Calculated properties

transition state of the gas-phase ligand exchange Rh(EtCp)(CO)2 + AlH3 → RhH(CO)2 + AlH2(EtCp), singlet path, step 1 of 2 / ωB97X-D3(BJ) / interatomic distance R(Rh-C) for the bond cleaved during the reaction 2.17 Å / Rh-C Mayer bond order (bond broken by the reaction) 1.55 / interatomic distance R(Al-H) for the bond cleaved during the reaction 1.61 Å / Al-H Mayer bond order (bond broken by the reaction) 0.77 / d(Rh–H) for the bond formed by the reaction 2.24 Å / Rh-H MBO (bond formed on reaction) 0.17